Simulation summary

With RPBE + a wind-force scattering model, we obtain for the impurity-diffusion jump of one platinum atom into a neighboring niobium vacancy in cubic Nb in Im3̄m (2.86 Å jump with fractional vector 0.5, 0.5, 0.5) (remark: the same calculation in r2SCAN missed its lab check; its sign is often wrong in transition metals) an electron-wind coefficient K, the wind's effective charge times the resistivity (negative if pushed along the electron flow) (current along the jump) of 55 μΩ cm.

Calculations on the vacancy-mediated Hf self-diffusion jump in orthorhombic AlHf in Cmcm (4.12 Å jump with fractional vector 0, -0.33, 0.5) with RPBE + a wind-force scattering model (remark: the same calculation in r2SCAN missed its lab check; its sign is often wrong in transition metals) yield an electron-wind coefficient K, the wind's effective charge times the resistivity (negative if pushed along the electron flow) (current along the jump) of -231 μΩ cm.